Within HSE06 (partly with r2SCAN force constants) + T-matrix, the Si_{Zn} defect in zinc-blende ZnSe in F-43m, no. 216 (charge +2) (remark: not checked against measurements; the defect's scattering is probably a little low; a charged defect's resonance can depend on the cell's size) is found to have a frequency of the lowest phonon-scattering resonance, sharp or broad, determined from scattering phase shifts of 2.9 THz.

Within r2SCAN + T-matrix, the Ba_{Al} defect in sapphire (Al2O3) (charge -1, Ba relaxed off the site) (remark: not checked against measurements; the defect's scattering is probably a little low; a charged defect's resonance can depend on the cell's size) is found to have a frequency of the lowest phonon-scattering resonance, sharp or broad, determined from scattering phase shifts of 3.8 THz.

Within PBEsol (partly with r2SCAN force constants) + T-matrix, the Cl_{O} defect in wurtzite BeO (charge +1) (remark: not checked against measurements; the defect's scattering is probably a little low; a charged defect's resonance can depend on the cell's size) is found to have a frequency of the lowest phonon-scattering resonance, sharp or broad, determined from scattering phase shifts of 7.5 THz.

The Si_{i} defect in c-BN (neutral) was studied in HSE06 (partly with r2SCAN force constants) + T-matrix (remark: not checked against measurements; from a small supercell, whose images affect the defect strongly), where its frequency of the lowest phonon-scattering resonance, sharp or broad, determined from scattering phase shifts equals 5.7 THz.

Within HSE06 (partly with r2SCAN force constants) + T-matrix, Be on Hf's site in monoclinic HfO2 in P21/c (charge -2, Be relaxed off the site, like an interstitial beside a vacancy) (remark: not checked against measurements; the defect's scattering is probably a little low; a charged defect's resonance can depend on the cell's size; the host's anharmonic force constants fit less well than usual) is found to have a frequency of the lowest phonon-scattering resonance, sharp or broad, determined from scattering phase shifts of 4.4 THz.

Within r2SCAN + T-matrix, interstitial F in ZnInGaO4 in R3m (ordered model, charge -1) (remark: not checked against measurements; the defect's scattering is probably a little low; a charged defect's resonance can depend on the cell's size; the real, disordered material conducts heat much less well) is found to have a frequency of the lowest phonon-scattering resonance, sharp or broad, determined from scattering phase shifts of 4.1 THz.

Within PBEsol (partly with r2SCAN force constants) + T-matrix, the Mg_{Ge} defect in zinc-blende Ge0.5Si0.5 in F-43m, no. 216 (ordered model, charge -2) (remark: not checked against measurements; the change in the bonds probably reaches beyond the atoms calculated; the real, disordered material conducts heat much less well) is found to have a frequency of the lowest phonon-scattering resonance, sharp or broad, determined from scattering phase shifts of 2.5 THz.

The Nb_{C} defect in 3C-SiC in F-43m, no. 216 (charge +3, Nb relaxed off the site, like an interstitial beside a vacancy) was studied in PBEsol (partly with r2SCAN force constants) + T-matrix (remark: not checked against measurements; the defect's scattering is probably a little low; a charged defect's resonance can depend on the cell's size), where its frequency of the lowest phonon-scattering resonance, sharp or broad, determined from scattering phase shifts equals 4.4 THz.

The Ni_{i} defect in zinc-blende AlAs (neutral) was studied in r2SCAN + T-matrix (remark: not checked against measurements), where its frequency of the lowest phonon-scattering resonance, sharp or broad, determined from scattering phase shifts equals 1.9 THz.

Within HSE06 (partly with r2SCAN force constants) + T-matrix, the Cu_{i} defect in zinc-blende GaAs (charge +1) (remark: not checked against measurements; the defect's scattering is probably a little low; a charged defect's resonance can depend on the cell's size; rough, as it relaxed to another structure than r2SCAN's; that move may be an artifact of one k-point) is found to have a frequency of the lowest phonon-scattering resonance, sharp or broad, determined from scattering phase shifts of 1.5 THz.

The Ta_{B} defect in cubic BP (charge +2, Ta relaxed off the site) was studied in PBEsol (partly with r2SCAN force constants) + T-matrix (remark: not checked against measurements; from a small supercell, whose images affect the defect strongly), where its frequency of the lowest phonon-scattering resonance, sharp or broad, determined from scattering phase shifts equals 3.0 THz.

The Br_{O} defect in beta-Ga2O3 in C2/m, no. 12 (threefold (two octahedral Ga neighbors) O site, charge +1) was studied in r2SCAN + T-matrix (remark: not checked against measurements; the defect's scattering is probably a little low; a charged defect's resonance can depend on the cell's size), where its frequency of the lowest phonon-scattering resonance, sharp or broad, determined from scattering phase shifts equals 2.5 THz.